Computed values

Compound & Space group & System & Theory & Result \\
\hline
Sn4Sr & R-3m, #166 & non-spin-polarized & r²SCAN+rVV10 & density 5.51 g cm⁻³; cohesive energy 3.51 eV per atom; electronic DOS g(EF) 0.059 per eV per atom \\
Sn4WSiO9 & I-4 & - & DFT-r2SCAN & density 4.60 g cm⁻³; signed distance to the hull of all other phases (positive above) 145 meV atom⁻¹; cohesive energy 5.25 eV per atom \\
HfN4Si2 & P2_1/c, #14 & - & DFT-r2SCAN & density 6.22 g cm⁻³; signed distance to the hull of all other phases (positive above) 75 meV atom⁻¹; cohesive energy 6.38 eV per atom \\
As2BaCaPt & Cmcm, #63 & - & DFT-r2SCAN & density 6.80 g cm⁻³; signed distance to the hull of all other phases (positive above) 85 meV atom⁻¹; cohesive energy 4.24 eV per atom; electronic DOS g(EF) 0.39 per eV per atom \\
BiO7W2 & P2/c, #13 & - & r²SCAN+U & density 8.59 g cm⁻³; signed distance to the hull of all other phases (positive above) 36 meV atom⁻¹; electronic DOS g(EF) 0.13 per eV per atom \\
P4Sr3W & R3m, #160 & - & DFT-r2SCAN & density 4.34 g cm⁻³; signed distance to the hull of all other phases (positive above) 118 meV atom⁻¹; cohesive energy 4.29 eV per atom \\
ZrC2N4 & R3c & - & r²SCAN+rVV10 & density 4.42 g cm⁻³; signed distance to the hull of all other phases (positive above) 67 meV atom⁻¹; cohesive energy 6.41 eV per atom \\
MoO7RhTa & P-1, #2 & - & r²SCAN+rVV10 & density 7.24 g cm⁻³; signed distance to the hull of all other phases (positive above) 20 meV atom⁻¹; cohesive energy 6.17 eV per atom \\